Computed values

Ga4AlPSb4 [Cm], neutral F interstitial (F_i), 30-site supercell, all Δμ = 0 relative to the elemental phases by PBE (remark: doubtful) => formation energy -2.9 eV
LuRu3C [Cmmm], neutral interstitial C (C_i), +2.4% biaxial epitaxial strain on (110) (ordered-phase indexing), 30-atom simulation cell, elemental phases as reference by PET-OMAD-S (machine-learned potential) => formation energy 0.5 eV
alpha-zinc phosphide, neutral Li interstitial (Li_i), phosphorus-rich, 40 atoms/cell by PBEsol (remark: doubtful: it includes the strain energy of another functional's geometry) => formation energy -0.7 eV
Lu4AlNbO10 [Cc], neutral O vacancy (site 4 of 10), 32-atom cell, from the pure elements by SevenNet-l3i5 (machine-learned potential) => formation energy 6.1 eV
Pt3Se4Te2 [P-3m1], neutral Te interstitial, 36-atom cell, from the pure elements by PET-OMAD-S (machine-learned potential) (remark: doubtful: it includes the strain energy of another functional's geometry) => formation energy 3.0 eV
SnSi3Ge4 [Amm2], neutral interstitial Sn (Sn_i), 32-site supercell, all Δμ = 0 relative to the elemental phases by optB88-vdW (remark: doubtful: it includes the strain energy of another functional's geometry) => formation energy 3.4 eV
Bi3Te2Se [P3m1], neutral Bi-on-Se antisite defect (BiSe) (3-fold site), 36-site supercell, all Δμ = 0 relative to the elemental phases by PET-OMat-S+D3(BJ) (machine-learned potential) => formation energy 0.7 eV
Ag6InSn [P4/mmm], neutral Ag vacancy defect (VAg) (next to 8 Ag and 4 Sn), 32-site supercell, all Δμ = 0 relative to the elemental phases by PBEsol (remark: doubtful) => formation energy 0.6 eV
Ti2TaNbRu4 [P4/mmm], neutral B interstitial, 32-atom cell, from the pure elements by r2SCAN (remark: doubtful: it includes the strain energy of another functional's geometry) => formation energy 0.9 eV
Pd2TeSe3 [P2_1], neutral Pd-on-Te antisite defect (PdTe), 24-site supercell, all Δμ = 0 relative to the elemental phases by SCAN (remark: doubtful: it includes the strain energy of another functional's geometry) => formation energy 2.0 eV
HfTiN2 [P-6m2], neutral Hf vacancy defect (VHf), 36-site supercell, all Δμ = 0 relative to the elemental phases by PET-OMat-S (machine-learned potential) => formation energy 3.3 eV
TiSiC2 [P6_3mc], neutral interstitial C (C_i), 32-site supercell, all Δμ = 0 relative to the elemental phases by LDA (remark: doubtful: it includes the strain energy of another functional's geometry) => formation energy 1.3 eV